Calculated properties

reaction Rh(CH3CH(CH2)CH3)(CO)2* → Rh(CH3C(CH2)CH3)(CO)2* + H* on Al/Rh-terminated RhAl(110); r2SCAN+rVV10//rev-vdW-DF2 (remark: this method puts whole depositions too far uphill); reaction energy relative to isolated adsorbed species, without coadsorbate interactions: -0.92 eV